Computed values

[optB88-vdW//rev-vdW-DF2] the reaction Rh(acac)2* + H* → Rh(acac)* + Hacac* on Rh(111), Hacac: acetylacetone (enol), acac: acetylacetonate (remark: this method puts whole depositions too far uphill): reaction energy (each species adsorbed separately) = 0.89 eV
[r2SCAN+rVV10] amorphous SiO2 film surface with an areal OH density of 4.1/nm², reaction O-[C2H6ClSi]* + MoO2Cl2 → O-MoOCl2(O[C2H6ClSi])* at a full inhibitor layer of dichlorodimethylsilane (bound by SiMe2Cl2 + H* → SiC2H6Cl* + HCl; 2.8 per nm²), less one molecule per cell,, 1.45 nm² periodic slab model (remark: not checked against measurements; one patch of a glass that a learned potential made; the slab has a lower form): reaction energy (from the separated reactants to the adsorbed products) = -0.50 eV
[optB88-vdW//rev-vdW-DF2] dissociation of adsorbed Ti(NH2)F2 into adsorbed Ti(NH)F2 and H on the N/Ti-terminated TiN(100) surface (remark: this method puts whole depositions too far uphill): reaction energy (each species adsorbed separately) = 0.39 eV
[optB88-vdW//rev-vdW-DF2] fragmentation of surface-bound Mo(N(CH3)2)2 into the adsorbates Mo(N(CH3)2) and N(CH3)2 on the molybdenum (111) face (remark: this method puts whole depositions too far uphill): reaction energy (each species adsorbed separately) = 0.11 eV
[HSE06-D3(BJ)//r2SCAN+rVV10] amorphous HfO2 film surface with an areal OH density of 6.7/nm², reaction [C2H3O2]* + Hf(OtBu)4 → OtBu* + [C2H3O2]Hf(OtBu)3* (Hf(OtBu)4 = tetrakis(tert-butoxo)hafnium) at a full inhibitor layer of acetic acid (bound by AcOH + OH* → C2H3O2* + H2O; 6.7 per nm²), 1.19 nm² periodic slab model (remark: not checked against measurements; one patch of a glass that a learned potential made; other bonds change too): reaction energy (from the separated reactants to the adsorbed products) = 0.87 eV
[optB88-vdW//rev-vdW-DF2] reaction Sc(acac)3* + H* → Sc(acac)2* + Hacac* on Al/Sc-terminated Al3Sc(111), Hacac: acetylacetone (enol), acac: acetylacetonate (remark: this method puts whole depositions too far uphill): reaction energy (each species adsorbed separately) = 1.29 eV
[rev-vdW-DF2] elementary reaction Ti(CH3C(CH2)CH3)Br3* → TiBr3* + CH3C(CH2)CH3* on the Al termination of Al3Ti(110) (remark: this method puts whole depositions too far uphill; the program warned about an electronic state): reaction energy (each species adsorbed separately) = 0.05 eV
[r2SCAN+rVV10] hydroxylated m-ZrO2(-111), bridging OH coverage 4.5 nm⁻², reaction O-H* + MoO2Cl2 → O-MoO2Cl* + HCl at a full inhibitor layer of butanal (bound by butanal + H* → C4H9O*; 3.0 per nm²), less one molecule per cell,, 1.33 nm² periodic slab model (remark: not checked against measurements; other bonds change too): reaction energy (from the separated reactants to the separated products) = -0.84 eV
[HSE06-D3(BJ)//r2SCAN+rVV10] H-terminated Si(100)-(2×1), one H per surface dimer atom, reaction Si-H* + MoCl5 → Si-MoCl4* + HCl at a full inhibitor layer of butylphosphonic acid (bound by BuPO3H2 + H* → PC4H10O3* + H2; 5.1 per nm²), less one molecule per cell,, 1.18 nm² periodic slab model (remark: not checked against measurements; the separated products may be too high): reaction energy (from the separated reactants to the separated products) = 0.61 eV
[rev-vdW-DF2//r2SCAN+rVV10] w-CoO(0001) with a bridging OH density of 5.7 × 10¹⁴ cm⁻² (Co native oxide model), reaction OH* + Hacac → acac* + H2O (Hacac = acetylacetone (enol)), 1.40 nm² periodic slab model (remark: not checked against measurements; this method nearly closes the oxide's gap): reaction energy (from the separated reactants to the adsorbed products) = -1.19 eV, reaction energy (from the separated reactants to the separated products) = -0.62 eV, desorption energy of the gaseous product = 0.57 eV
[r2SCAN+rVV10] H-passivated GaN(0001), except at the reaction site, reaction NH2* + H* → NH3(g) (recombinative desorption) at two neighbouring top atoms (B-NH2 and Ga-H), H on 3 of every 4 surface atoms, 1.05 nm² slab cell (remark: not checked against measurements; the reference surface relaxed to a lower form): reaction energy (to the separated products) = 2.27 eV, reaction energy (to the adsorbed products, before desorption) = 0.92 eV, desorption energy of the gaseous product = 1.35 eV
[rev-vdW-DF2] elementary step CH3CH(CH3)NCH2* + * → CH3CH(CH3)NCH* + H* on CoSi2(111) with Si termination (remark: not checked against measurements): reaction energy (each species adsorbed separately) = -0.19 eV
[optB88-vdW//rev-vdW-DF2] surface reaction AlHCl2* → AlCl2* + H* on the Al-terminated γ-TiAl(110) surface (remark: this method puts whole depositions too far uphill): reaction energy (each species adsorbed separately) = -0.40 eV
[PBE0-D3(BJ) on r2SCAN+rVV10 geometries] a-SiBCN containing 8 at.% H (Si28B24N54C8H10 cell), reaction Si-C + HBr → Si-Br + H-C of one molecule with one Si-C bond, mean value for 2 representative bonds (remark: the same calculation in r2SCAN+rVV10 missed its lab check on reaction energies; the glass is a bond-switching model; this glass's gap and easiest reactions may be those of defects; many such bonds gave no path): reaction energy (from the free gas and the empty glass, negative if favourable) = -1.11 eV
[rev-vdW-DF2] the reaction CH3NCH2* → CH2NCH2* + H* on Ir(111) (remark: not checked against measurements): reaction energy (each species adsorbed separately) = 0.18 eV
[rev-vdW-DF2//r2SCAN+rVV10] bare Cu(111) surface, reaction Ru(tmm)(CO)3 → Ru(tmm)(CO)2* + CO* (Ru(tmm)(CO)3 = tricarbonyl(trimethylenemethane)ruthenium) at a full inhibitor layer of 1-hexyne (bound by BuCCH → C6H9* + ½ H2; 6.1 per nm²), less one molecule per cell,, 1.48 nm² periodic slab model (remark: not checked against measurements; the inhibitors move aside, over an unknown barrier): reaction energy (from the separated reactants to the adsorbed products) = 0.56 eV
[RPBE//r2SCAN+rVV10] hydroxylated anatase TiO2(001), with 4.7 terminal OH per nm², reaction O-H* + SiCl4 → O-SiCl3* + HCl (first ligand exchange), 1.28 nm² cell (remark: not checked against measurements): reaction energy (from the separated reactants to the separated products) = 0.05 eV, reaction energy (from the separated reactants to the adsorbed products, before desorption) = 0.01 eV, desorption energy of the gaseous product = 0.04 eV
[r2SCAN+rVV10//rev-vdW-DF2] reaction Cu(iPr-amd)* → Cu(CH3CH(CH2)NC(CH3)NCH(CH3)CH3)* + H* on Al-terminated θ-CuAl2(001), iPr-amd: N,N'-diisopropylacetamidinate (remark: this method puts whole depositions too far uphill): reaction energy (each species adsorbed separately) = 0.29 eV
[RPBE//rev-vdW-DF2] dissociation of adsorbed Ru(OH) into Ru* and OH* on Ru(0001) (remark: this method puts whole depositions too far uphill): reaction energy (each species adsorbed separately) = 0.65 eV
[PBE0-D3(BJ) on r2SCAN+rVV10 geometries] OSG (SiCOH) with one methyl group per three Si atoms (modeled as Si30C10O55H30), reaction Si-CH3 + NH3 → Si-NH2 + CH4 of one molecule with one Si-CH3 bond, single typical site: bond length 1.83 Å, Si under attack with 3 O and 1 C neighbors, departing C with 3 H and 1 Si neighbors and angles to the bond of 108°, 112° and 113° (remark: the same calculation in r2SCAN+rVV10 missed its lab check on reaction energies; the glass is a bond-switching model): reaction energy (from the free gas and the empty glass, with the by-product removed to the gas, negative if favourable) = -0.60 eV
[rev-vdW-DF2] cleavage of SiCl2CH2CHCH2* into CH2CHCH2* and SiCl2* on IrSi(011) terminated by Si (axis convention b < a < c) (remark: not checked against measurements): reaction energy (each species adsorbed separately) = -0.30 eV
[rev-vdW-DF2//r2SCAN+rVV10] Al(111) with its terrace covered by 0.9 Cl per nm², etch step *AlCl + *Cl → AlCl2(g) (the Al is an adatom, and takes Cl from the terrace), in-plane supercell area: 1.10 nm2 (remark: not checked against measurements): reaction energy (to the adsorbed products, before desorption) = -0.30 eV
[RPBE//rev-vdW-DF2] the reaction AlH(CH3)2* + RhCl(CO)2* → AlH(CH3)2Cl* + Rh(CO)2* on Al/Rh-terminated RhAl(110) (remark: this method puts whole depositions too far uphill; a bond is so stretched that an adsorbate may be little more than its pieces): reaction energy (each species adsorbed separately) = -0.72 eV
[r2SCAN+rVV10] bare W(110) surface, reaction HfCp(NMe2)3 → C11H22HfN3* + H* (by C-H scission; HfCp(NMe2)3 = (cyclopentadienyl)tris(dimethylamido)hafnium) at a full inhibitor layer of trimethoxy(propyl)silane (bound by Si(nPr)(OMe)3 → SiC5H13O2* + CH2O* + ½ H2; 2.0 per nm²), 1.48 nm² periodic slab model (remark: not checked against measurements; a product has no bond to the surface, and might desorb; the inhibitors move aside, over an unknown barrier): reaction energy (from the separated reactants to the adsorbed products) = -0.08 eV